Computed values

formula  symmetry  system  method  remark  result
HfSiO4  I41/amd  vacancy of O, net spin 0 μB at charge 0 and 1 μB at charge -1  HISS  one charge is never the lowest (negative U); such values missed their lab check  vertical defect-to-conduction-band transition energy, initial charge -1 2.80 eV; vertical emission energy for radiative capture of a hole by the defect in charge state -1 5.41 eV; vertical optical ionization energy, hole to the valence band, initial charge state 0 8.17 eV
β-silicon nitride  -  oxygen dopant on a nitrogen site (O_N), N site in a shell of 3 Si, mean radius 1.73 Å, charge states +1 and 0 with net moments of 0 μB and 1 μB respectively  HISS  one charge is never the lowest (negative U); such values missed their lab check  vertical defect-to-conduction-band transition energy, initial charge 0 4.79 eV; vertical emission energy for radiative capture of a hole by the defect in charge state 0 1.84 eV
beta-gallium(III) oxide  -  interstitial gallium (Ga_i), spin magnetic moments of 1 and 0 μB in charge states +2 and +1, respectively  r2SCAN meta-GGA  one charge is never the lowest (negative U); such energies were too low in their lab check  vertical defect-to-conduction-band transition energy, initial charge +1 1.50 eV
baddeleyite (zirconium dioxide)  -  tellurium dopant on an oxygen site (Te_O), O site in a shell of 4 Zr, mean radius 2.21 Å, charge states +6 and +5 with net moments of 0 μB and 1 μB respectively  r2SCAN meta-GGA  it has rearranged away from the named sites; one charge is never the lowest (negative U); an unsure charge correction; the host also self-traps holes; such energies were too low in their lab check  vertical optical ionization energy, hole to the valence band, initial charge state +6 2.95 eV
monoclinic hafnia  P21/c, #14  hydrogen–strontium defect pair (H_i–Sr_Hf), spin magnetic moments of 0 and 1 μB in charge states +1 and 0, respectively  HSE06 hybrid DFT  one charge is never the lowest (negative U); the host also self-traps holes; such energies were too low in their lab check  vertical optical ionization energy, hole to the valence band, initial charge state +1 5.28 eV
aluminum nitride  -  nitrogen-on-aluminum antisite defect (N_Al), total magnetization (μB): 2 for q = -2, 1 for q = -3, metastable minimum for q = -3  HSE06 hybrid DFT  such energies were too low in their lab check  vertical defect-to-conduction-band transition energy, initial charge -3 2.72 eV; vertical emission energy for radiative capture of a hole by the defect in charge state -3 2.87 eV
IGZO  P2/m, #10  gold dopant on a gallium site (Au_Ga), cation-ordered structure, total magnetic moment 0 μB for q = 0 and 1 μB for q = -1  HISS  such values missed their lab check  vertical defect-to-conduction-band transition energy, initial charge -1 2.38 eV; vertical emission energy for radiative capture of a hole by the defect in charge state -1 1.66 eV
α-quartz silica  -  vacancy–boron defect pair (V_O–B_Si), total magnetization (μB): 0 for q = +1, 1 for q = 0, metastable minimum for q = 0  HSE06 hybrid DFT  such energies were too low in their lab check  vertical defect-to-conduction-band transition energy, initial charge 0 5.61 eV; vertical emission energy for radiative capture of a hole by the defect in charge state 0 2.21 eV
indium phosphide  -  vacancy on the indium sublattice (V_In), spin magnetic moments of 1 and 0 μB in charge states -2 and -3, respectively  HISS  such values missed their lab check  vertical defect-to-conduction-band transition energy, initial charge -3 0.89 eV; vertical emission energy for radiative capture of a hole by the defect in charge state -3 0.84 eV; vertical optical ionization energy, hole to the valence band, initial charge state -2 1.72 eV
alpha-aluminum oxide  -  carbon interstitial (C_i), total magnetization (μB): 0 for q = +2, 1 for q = +1, metastable minimum for q = +2  HSE06 hybrid DFT  the same atoms are lower as another defect; one charge is never the lowest (negative U); such energies were too low in their lab check  vertical defect-to-conduction-band transition energy, initial charge +1 5.94 eV; vertical emission energy for radiative capture of a hole by the defect in charge state +1 2.18 eV
4H-silicon carbide  -  silicon–carbon divacancy (V_Si–V_C), at the h site of C and the k site of Si, spin moment 0 μB in charge state -2 and 1 μB in charge state -3  DD-r2SCAN  such values missed their lab check  vertical defect-to-conduction-band transition energy, initial charge -3 0.84 eV; vertical emission energy for radiative capture of a hole by the defect in charge state -3 2.66 eV
HZO  Pc, #7  cobalt dopant on a hafnium site (Co_Hf), spin magnetic moments of 3 and 2 μB in charge states -2 and -3, respectively  HSE06 hybrid DFT  such energies were too low in their lab check  vertical defect-to-conduction-band transition energy, initial charge -3 1.52 eV
silicon  -  silicon vacancy (V_Si), spin magnetic moments of 1 and 0 μB in charge states -1 and -2, respectively  HSE06 hybrid DFT  the spin is unsure; such energies were too low in their lab check  vertical defect-to-conduction-band transition energy, initial charge -2 0.42 eV; vertical emission energy for radiative capture of a hole by the defect in charge state -2 0.72 eV
zinc-blende SiGe  F-43m  Pd on Si's site, an ordered alloy, net spin 1 μB at charge -1 and 0 μB at charge -2  HSE06 hybrid DFT  the spin is unsure; such energies were too low in their lab check  vertical defect-to-conduction-band transition energy, initial charge -2 0.21 eV; vertical emission energy for radiative capture of a hole by the defect in charge state -2 0.88 eV